{"formula": "Mg₂Pd₅Au₅", "sg": "C2/m", "xc": "r2SCAN", "modulus of elasticity in shear [GPa]": 47.8, "Young's modulus [GPa]": 130, "Poisson ratio (ν)": 0.35, "density [g/cm3]": 13.4, "bulk modulus of elasticity [GPa]": 148, "A^U": 0.74}
{"formula": "La₃Mg", "sg": "P4/mmm", "xc": "r2SCAN", "Bader volume averaged over La sites [Å^3]": 35.8, "Bader volume averaged over Mg sites [Å^3]": 29.8}
{"formula": "Y2Pd3CuGe4", "sg": "P-4m2", "xc": "r2SCAN", "reflectance (λ = 450 nm) [%]": 42, "reflectance (λ = 550 nm) [%]": 44, "reflectance (λ = 633 nm) [%]": 60, "reflectance (λ = 650 nm) [%]": 62}
{"formula": "NdPd₂Si₂", "sg": "I4/mmm", "xc": "r2SCAN", "bare conduction-electron plasma energy Ep [eV]": 5.54, "unscreened plasma energy (minimum over polarisation directions) [eV]": 4.78, "lowest plasmon energy [eV]": 14.55, "localized surface plasmon resonance quality factor −ε1/ε2 at 633 nm": 0.46, "solar-weighted absorptance of an optically thick sample [%]": 40, "T_lum (film thickness 10 nm) [%]": 46}